DFT results

Compound & Symmetry & Case & Method & Result \\
\hline
cobalt germanide Co$_{7}$Ge$_{2}$ & P$\bar{3}$m1 & (01$\bar{1}$3)-oriented surface & r2SCAN & WF 4.82 eV \\
samarium thallium silicide Sm$_{5}$TlSi$_{2}$ & I4/mcm & - & r2SCAN+rVV10 & B$_{0}$ 60 GPa \\
strontium niobium oxide Sr$_{3}$Nb$_{4}$O$_{12}$ & Cmmm & (010)-oriented surface & r2SCAN & H$_{2}$ adsorption energy ΔE$_{ads}$ in the molecular state from r2SCAN -0.34 eV \\
bismuth scandium oxide BiSc$_{3}$O$_{6}$ & Ia$\bar{3}$ & - & r2SCAN & magnetic moment per atom 0.00 μB per atom \\
Be4BPS4 & Pmn21 & - & r2SCAN & B$_{0}$ 108 GPa \\
zinc indium sulfide ZnInS$_{2}$ & P$\bar{3}$m1 & - & r2SCAN+rVV10 & magnetic moment per atom 0.00 μB per atom \\
lutetium hafnium tungsten carbide Lu$_{6}$Hf$_{2}$WC$_{8}$ & P$\bar{3}$1m & - & r2SCAN & density 11.56 g/cm3; decomposition energy (negative if stable) 75 meV per atom; cohesive energy E$_{c}$ 6.89 eV atom⁻¹; electronic DOS g(E$_{F}$) 0.40 per eV per atom \\
RuAsP & P21/c & - & r2SCAN & formation enthalpy -0.56 eV atom⁻¹ \\
magnesium aluminum boride Mg$_{2}$AlB$_{2}$ & Cmmm & - & r2SCAN & average volume per atom 12.9 Å³ per atom \\
Hf3GeN2 & P63/mmc & neutral N vacancy & r2SCAN & change in total supercell magnetisation on introducing a vacancy 0.00 μB \\
Mg$_{3}$AsP & P3m1 & - & HSE06 with spin-orbit coupling & HSE06 direct–fundamental gap difference including SOC 0.50 eV; HSE06 band gap reduction due to spin-orbit coupling 0.02 eV \\
potassium strontium telluride K$_{2}$Sr$_{8}$Te$_{9}$ & R$\bar{3}$m & - & vdW-DF-cx & average volume per atom 37.0 Å³ per atom \\